DFT results

crystal; space group; case; theory; remark; formation energy [eV]
HgBa2CuO4; P4/mmm, no. 123; neutral Hg-on-Ba antisite defect (HgBa), 32-site supercell, all Δμ = 0 relative to the elemental phases; PET-MAD-S 1.6 (machine-learned potential); -; 6.54
Na2CaP2O7; P-1, no. 2; neutral vacancy on the P sublattice (VP) (site 1 of 2), 48-site supercell, all Δμ = 0 relative to the elemental phases; HSE06; doubtful: it includes the strain energy of another functional's geometry; 16.35
Ca3MgIn12; P4/mmm, no. 123; neutral Mg-on-Ca antisite defect (MgCa) (site 1 of 2), 32-site supercell, all Δμ = 0 relative to the elemental phases; optPBE-vdW; doubtful: it includes the strain energy of another functional's geometry; 1.36
WCo2Pt; I-4m2, no. 119; neutral vacancy on the W sublattice (VW), 36-site supercell, all Δμ = 0 relative to the elemental phases; BEEF-vdW; doubtful: it includes the strain energy of another functional's geometry; 1.67
Y3InO; P6_3/mmc, no. 194; neutral vacancy on the In sublattice (VIn), 30-site supercell, all Δμ = 0 relative to the elemental phases; TM; doubtful: it includes the strain energy of another functional's geometry; 4.27
Fr2AgSbCl6; Fm-3m, no. 225; neutral vacancy on the Cl sublattice (VCl), 30-site supercell, all Δμ = 0 relative to the elemental phases; HSE06; doubtful: it includes the strain energy of another functional's geometry; 2.59
Cu9Al4; P-43m; neutral Al vacancy (11-fold site), 52-atom cell, Al-rich; r2SCAN+D4; doubtful; 2.42
YPd7; Fm-3m, no. 225; neutral vacancy on the Y sublattice (VY), supercell size: 32 atoms, chemical potential limit: Pd-rich; PBEsol; doubtful; 1.16
In3Ga2Al3P8; Pm; neutral P interstitial, 32-atom cell, from the pure elements; r2SCAN; -; 3.13
LaGeI; P-3m1, no. 164; neutral Ge self-interstitial (Ge_i), 24-site supercell, all Δμ = 0 relative to the elemental phases; r2SCAN-L; doubtful: it includes the strain energy of another functional's geometry; 2.40
Mo5CuAl2; P-4m2, no. 115; neutral Mo-on-Cu antisite defect (MoCu), 32-site supercell, all Δμ = 0 relative to the elemental phases; N12; doubtful: it includes the strain energy of another functional's geometry; -1.86
VPd5As; P4/mmm; neutral As vacancy, 28-atom cell, from the pure elements; r2SCAN+rVV10; -; 2.24
Sb2S3; -; neutral S-on-Sb antisite (site 2 of 2) in a sheet, 30-atom cell, S-rich; PBEsol; doubtful; 1.50
TiHf2NbC4; R3m, no. 160; neutral vacancy on the C sublattice (VC) (next to 6 Hf), 32-site supercell, all Δμ = 0 relative to the elemental phases; r2SCAN; -; 1.67
InGa6As4Sb3; P1; neutral Sb-on-Ga antisite (site 2 of 6), 28-atom cell, from the pure elements; HSE06; doubtful: it includes the strain energy of another functional's geometry; 2.44
Ca2Ni3CuGa4; P-4m2, no. 115; neutral Cu-on-Ni antisite defect (CuNi) (5-fold site), 30-site supercell, all Δμ = 0 relative to the elemental phases; r2SCAN+rVV10; -; 0.31
Pb6SnS3Se4; P1, no. 1; neutral S-on-Pb antisite defect (SPb) (site 1 of 6), 28-site supercell, all Δμ = 0 relative to the elemental phases; LDA; doubtful: it includes the strain energy of another functional's geometry; 2.18
InSb3SeTe5; R3m, no. 160; neutral Se-on-Te antisite defect (SeTe) (site 4 of 5), 40-site supercell, all Δμ = 0 relative to the elemental phases; mBEEF; doubtful: it includes the strain energy of another functional's geometry; -0.13
Hf4GeC2S; P-6m2, no. 187; neutral C self-interstitial (C_i), 32-site supercell, all Δμ = 0 relative to the elemental phases; PET-OMAD-S (machine-learned potential); -; 1.26
1T-PtSe2; P-3m1; neutral Pt interstitial, 27-atom cell, Se-rich; HSE06+D3(BJ); doubtful: it includes the strain energy of another functional's geometry; 3.12
Rh4Co; I4/m, no. 87; neutral Co-on-Rh antisite defect (CoRh), supercell size: 30 atoms, chemical potential limit: Co-rich; PBEsol; -; 0.25
LaBiTe; Pnma; neutral Bi-on-Te antisite, 24-atom cell, from the pure elements; PBEsol; -; 1.52
HgZnSSe; Pm, no. 6; neutral S-on-Se antisite defect (SSe) (next to 3 Hg and 1 Zn), 32-site supercell, all Δμ = 0 relative to the elemental phases; vdW-DF-C09; doubtful: it includes the strain energy of another functional's geometry; -0.59
Y3Zr2N4; P-3m1, no. 164; neutral vacancy on the N sublattice (VN) (site 1 of 2), 36-site supercell, all Δμ = 0 relative to the elemental phases; PET-OMAD-S (machine-learned potential); -; 4.00
CaPS3; -; neutral S-on-P antisite defect (SP) in a sheet, 40-site supercell, all Δμ = 0 relative to the elemental phases; r2SCAN+D3(BJ)-ATM; -; 3.16
NbWMoS6; P3m1, no. 156; neutral Nb-on-Mo antisite defect (NbMo), 36-site supercell, all Δμ = 0 relative to the elemental phases; r2SCAN+D3(BJ); -; -0.72
Au3Ag2In; Pmmn, no. 59; neutral Au-on-Ag antisite defect (AuAg), 24-site supercell, all Δμ = 0 relative to the elemental phases; PET-OMat-S (machine-learned potential); -; -0.06
Mn2Pd9Ag; P4/mmm, no. 123; neutral Mn-on-Ag antisite defect (MnAg), 48-site supercell, all Δμ = 0 relative to the elemental phases; BEEF-vdW; doubtful: it includes the strain energy of another functional's geometry; -0.88
Ge5Si11; P3m1, no. 156; neutral vacancy on the Si sublattice (VSi) (site 7 of 11), supercell size: 64 atoms, chemical potential limit: Si-rich; rMS-RPBEl; doubtful: it includes the strain energy of another functional's geometry; 2.89
NiCu15; P-6m2, no. 187; neutral vacancy on the Cu sublattice (VCu) (site 2 of 5), supercell size: 48 atoms, chemical potential limit: Cu-rich; r2SCAN; -; 1.16
Hf2NbPd9; P4/mmm, no. 123; neutral vacancy on the Hf sublattice (VHf), 24-site supercell, all Δμ = 0 relative to the elemental phases; PET-OMat-S (machine-learned potential); -; 2.93
Mg5Ag4Zn; P4/mmm; neutral Zn vacancy, 40-atom cell, from the pure elements; PBEsol; doubtful; 0.44